Simulation summary

Sc3GaAl4N8 (Cm), -2% biaxial strain in the (010) plane by r2SCAN → cell volume per atom 12 Å^3/atom